First-principles data

We ran r2SCAN meta-GGA on an O atom (bonded to 2 Ga and 2 Zn; to 2 Ga and 1 Zn without the defect; 3.68 Å from the defect) at interstitial H (charge -1; as a hydroxyl; nearest metals Ga at 2.4 Å, Zn at 2.5 Å, Zn at 2.6 Å, In at 2.7 Å and In at 2.8 Å) in amorphous InGaZnO4 cooled from the melt at 3 K/ps (remark: such values missed their lab check; a learned potential made the glass; metals trap two of the electrons, and in HSE06 such forms are almost never as stable as charge +1; includes a lasting rearrangement of the glass) and found that its ¹⁷O quadrupole coupling C_Q (eQV_zz/h) is 2.94 MHz and its EFG asymmetry parameter η is 0.54.